Simulation summary

[revTPSS] Mg12PtIn3 in P4/mmm, Hg substituting for In (site 2 of 2), 1 in 6 (remark: doubtful: it includes the strain energy of another functional's geometry): substitutional energy = -0.30 eV
[r2SCAN+D3(BJ)] Ga6P5As in P31m, N at the P position (N_P) (site 1 of 2), 1 in every 15 substituted: substitutional energy = 1.04 eV
[r2SCAN+SOC] Nb6CP2 in C2/m, Ta at the Nb position (Ta_Nb) (14-fold site), 1 in every 18 substituted: substitutional energy = 0.08 eV
[r2SCAN+SOC] L12 titanium trialuminide, Ga at the Al position (Ga_Al), 1 in every 48 substituted (remark: doubtful: it includes the strain energy of another functional's geometry): substitutional energy = 0.06 eV
[rSCAN] Pd3Cu4 in R-3, Ag substituting for Cu (next to 8 Cu), 1 in 16 (remark: doubtful: it includes the strain energy of another functional's geometry): substitutional energy = 0.07 eV
[PET-OMAD-S (machine-learned potential)] LaHf2Pd9 in P4/mmm, Au at the Pd position (Au_Pd) (site 1 of 4), 1 in every 18 substituted: substitutional energy = 0.57 eV
[optB88-vdW] kesterite copper zinc germanium sulfide in I-4, Ga at the Ge position (Ga_Ge), 1 in every 4 substituted (remark: doubtful: it includes the strain energy of another functional's geometry): substitutional energy = -0.81 eV
[SOGGA] Ba2Se3 in I41md, As at the Se position (As_Se) (5-fold site), 1 in every 18 substituted (remark: doubtful: it includes the strain energy of another functional's geometry): substitutional energy = 1.63 eV
[PET-OMat-S (machine-learned potential)] wurtzite cadmium telluride in P63mc, Ga at the Cd position (Ga_Cd), 1 in every 18 substituted: substitutional energy = 0.61 eV
[PBEsol] B1 titanium carbide, Gd at the Ti position (Gd_Ti), 1 in every 16 substituted: substitutional energy = 3.67 eV
[PET-MAD-S 1.6 (machine-learned potential)] Fr2Pd3Te4 in Fmmm, Sr substitutional on Fr, 1 in 8: substitutional energy = -0.27 eV
[PBEsol] Hf2NiAsP in P63/mmc, Ag substituting for Ni, 1 in 6 (remark: doubtful): substitutional energy = 2.93 eV
[HSE06] Y5Ga2Sn in Fmmm, Sb at the Sn position (Sb_Sn), 1 in every 4 substituted: substitutional energy = -0.53 eV
[PBEsol] NaRuF6 in R-3, Rh at the Ru position (Rh_Ru), 1 in every 4 substituted: substitutional energy = 2.35 eV
[PET-OMat-S+D3(BJ) (machine-learned potential)] In3Ga2Al3As8 in Cm, S substituting for As (site 4 of 8), 1 in 24: substitutional energy = -0.28 eV
[HSE06] CaZn3Ga in I4mm, In at the Ga position (In_Ga), 1 in every 5 substituted: substitutional energy = 0.32 eV